formula & space group & system & theory & remark & result \\
\hline
monoclinic HfO2 (-111) surface after fluorination (18.3 × 10¹⁴ F atoms/cm²) & - & F atom (bonded to B, and to Hf of the surface) of intact adsorbed BF3, surface coverage 0.76 nm⁻² & r²SCAN+rVV10 & the surface is metastable, as it has a lower form; a bond of the surface opens & d_F-B 1.47 Å; adsorbate–surface F–Hf bond length 2.20 Å; vertical offset Δz from the highest non-H atom of the pre-adsorption surface -0.1 Å \\
monoclinic ZrO2 & P21/c & Hf on Zr's site next to Ta on Zr's site, charge 0, spin 1/2, about C1 symmetry, nucleus: Ta with 7 O at 2.01 to 2.24 Å, part of the defect and with the most spin & DD-PBE0 on HSE06 geometries & transition-metal guests' couplings missed their lab check; the orbital term is left out, and may be large; the isotropic part lacks core polarization & ¹⁸¹Ta anisotropic hyperfine parameter b (A∥ = a + 2b) 78.0 MHz \\
Si(100)-(2×1), with one H on each dimer atom, then modified (H replaced by I: 3.4 per nm²) & - & recoil ejection of I from the surface, kick along the outward normal to the I atom, which has 1 I-Si bond to the surface and is outermost, 1.18 nm² cell at 0 K, one trajectory after a recoil of 4.355 eV & r²SCAN molecular dynamics & - & iodine height increase Δh at 20.59 fs 0.51 Å; iodine height increase Δh at 42.59 fs 1.00 Å; iodine height increase Δh at 71.19 fs 1.53 Å; iodine height increase Δh at 106.39 fs 2.02 Å; iodine height increase Δh at 152.59 fs 2.50 Å \\
Si0.5Ge0.5(100)-(2×1), with one H on each dimer atom & - & surface Si atom (bonded to H, Si and Ge, and to Cl of the adsorbate; 0.1 Å below the adsorbate-free surface's top heavy atom) beside reacted GaCl3 (inserted into a surface Ge-Si bond), coverage 0.82 per nm² & r²SCAN+rVV10 & one random arrangement of the alloy; other products may be lower & d_Si-H 1.49 Å; internuclear distance of the silicon-silicon bond 2.35 Å; d_Si-Ge 2.39 Å; distance from surface Si to the bonded Cl atom of the adsorbate 2.13 Å \\
surface reaction Si3H8(a) → SiH3SiH2(a) + SiH3(a) on Si-terminated Mo3Si(110) with Cl preadsorbed at 8.9 atoms nm⁻² & - & 1.35 nm² of surface per periodic cell & optB88-vdW//rev-vdW-DF2 & not checked against measurements; the layer rearranges into a higher form than its reference, and a lower one may exist & ΔrE for separately adsorbed species 1.72 eV \\
Pt substituting for one Ni atom at a depth of 3.3 Å in Ni/Si-terminated NiSi(010) & - & indexed with b < a < c & rev-vdW-DF2 & - & Δz of Pt from the topmost clean-surface atoms (positive outward) -3.28 Å; off-site displacement of Pt 0.06 Å; distance from the platinum atom to its nearest silicon neighbor 2.37 Å; distance from the platinum atom to its nearest nickel neighbor 2.67 Å; Bader charge on Pt -1.46 e; maximum host-atom displacement Δr_max 0.17 Å \\
one Nb atom on suspended single-layer 1H-WSe2 with one O substituting for Se on the upper side & - & - & rev-vdW-DF2 on r²SCAN+rVV10 geometries & not checked against measurements; a trap on the path costs more to leave; from below, a trap on the path costs more to leave; the highest hop lies on one face, not in the crossing; assumes that the spin changes freely & through-layer migration barrier for an atom landing on the upper face, relative to its landing site 0.78 eV; permeation barrier through the sheet from the lower side, relative to the adsorption site where the atom lands 0.18 eV \\
H diffusion along the Σ5 (310)[001] symmetric tilt grain boundary in fcc Cu & - & - & r2SCAN & this method missed its lab check & activation energy for migration of interstitial H along [001] 0.19 eV; activation energy for migration of interstitial H along [1-30] 0.22 eV \\
intermediate of the gas-phase ligand exchange Pt(CH3)2(cod) + GeH4 → PtH(CH3)(cod) + GeH3CH3 & - & singlet, whose only reacting bonds are the old Pt-C and the new Pt-H; cod: 1,5-cyclooctadiene & PW6B95-D3(BJ)//ωB97X-D3(BJ) & not checked against measurements & ΔH(298 K) relative to separated reactants 20.7 kJ/mol \\
a-In-Zn-O (cation ratio In:Zn = 2:1) & - & Zn atom (bonded to 5 O at 1.92 to 2.27 Å), non-defective cell, melt-quench realization 4 & r2SCAN & such values missed their lab check; a learned potential made the glass & zinc-67 quadrupolar coupling C_Q -24.9 MHz; quadrupolar asymmetry 0.65 \\
an extra Mo atom in amorphous ZrO2 & - & mean over cells' lowest sites & r²SCAN+rVV10 on r²SCAN geometries & not checked against measurements; a learned potential made the glass & ε(6+/5+) − Ev 1.15 eV; ε(5+/4+) − Ev 1.60 eV; ε(4+/3+) − Ev 2.32 eV \\
SnSSe-on-HfSe2 bilayer, AbC AbC stacked, with the SnSSe layer ordered Se-Sn-S upward & - & sites labeled bottom to top, uppercase for anions and lowercase for cations, strained to the same lattice parameter & rev-vdW-DF2 with spin-orbit coupling & not checked against measurements & Γ-point valence band edge referenced to the upper vacuum level -5.892 eV; proportion of the valence-band-edge state localised in layer 1 from the bottom 98 %; proportion of the valence-band-edge state localised in layer 2 from the bottom 2 %; E_CBM at M w.r.t. the vacuum above the top surface -5.703 eV; fraction of the CBM state localized on layer 1 from the bottom 49 %; fraction of the CBM state localized on layer 2 from the bottom 51 % \\
tetragonal barium titanate & - & B at the Ba position & HSE06 + a hydrogenic model with r²SCAN's band mass & the perfect host is probably unstable at 0 K; the host's gap is unsure; this method missed its lab check & ε(+/0) − Ev 3.35 eV; Ec − ε(+/0) 0.00 eV \\
3C-gallium phosphide & - & Ir at the Ga position, total magnetic moment 0 μB for q = +2 and 1 μB for q = +1 & HSE06 & such values missed their lab check & photoluminescence linewidth at 0 K for recombination of a conduction-band electron with the defect in charge state +2 0.16 eV \\
transition state of the gas-phase abstraction Rh(MeCp)(chd) + CH3 → Rh(cyclo[C(CH2)CHCHCHCH])(chd) + CH4 & - & doublet path; chd: 1,3-cyclohexadiene & ωB97X-D3(BJ) & - & magnitude of the imaginary wavenumber 1692 cm⁻¹; sum of Hirshfeld atomic charges Σq over the fragment from reactant 1 0.01 e; total spin population on the atoms of the first reactant 0.46 \\
oxygen vacancy with 2 incorporated fluorine atoms near the interface of amorphous HfO2 on amorphous Al2O3 & - & distance from interface 1 into the amorphous Al2O3: 0.1 Å & HISS & one site in one model; a metastable level in HSE06; includes a wider rearrangement of the stack; involves a charge at which the stack's own anions bond to each other; its depth differs with its charge; the same calculation in HSE06 missed its lab check & defect level (+2/+1) above EV of a-HfO2 2.09 eV \\